Computed values

When an O atom (bonded to 2 In and 2 Zn at 2.00 to 2.22 Å) (the lower in coupling of 2 such) in a-In-Zn-O (cation ratio In:Zn = 1:2) (quenched structure 7, no defects) is calculated with HSE06 on r2SCAN geometries (remark: such values missed their lab check; a learned potential made the glass), the ¹⁷O QCC (C_Q) is -2.94 MHz.
When an O atom (bonded to 2 In and 1 Ga; 2.43 Å from the defect) at an O vacancy holding two H (charge 0; as two H on metals; the missing O was bonded to 2 Ga; nearest metals Ga at 1.7 Å, Ga at 1.9 Å, Ga at 2.6 Å, In at 3.4 Å and In at 3.5 Å) in a-In-Ga-O (cation ratio In:Ga = 1:2) is calculated with LAK on r2SCAN geometries (remark: such values missed their lab check; a learned potential made the glass; includes a lasting rearrangement of the glass), the ¹⁷O QCC (C_Q) is 5.11 MHz.